Calculated properties

Formula & Method & Formation energy [eV/atom] & measured \\
\hline
C-type La2O3 & MACE-MPA-0 (a learned potential that was trained on PBE), at its own relaxed structure and not DFT's & -3.42 & La2O3 (hexagonal, P-3m1): formation enthalpy = -428.7 kcal/mol (298.15 K) \\